Computed values

| Crystal | Symmetry | Case | Method | Remark | Result |
|---|---|---|---|---|---|
| Ag5BiTe6 | C2/m | neutral tellurium self-interstitial, 36-atom cell | AM05 | - | density of states within about 0.4 eV of the Fermi level 0.472 states/eV per atom |
| β-molybdenum disilicide | P6222 | oxygen at the silicon position, 1 in 18 | HSE06 | - | calculated gap between filled and empty levels 0.000 eV |
| Nb10Mo | C2/m | neutral oxygen interstitial, 33-atom cell | HSE06 | - | density of states within about 0.4 eV of the Fermi level 0.921 states/eV per atom |
| PtAuCuIn | I-4m2 | iron at the platinum position, 1 in 8 | HSE06 | doubtful | net spin moment of the cell 2.57 μB |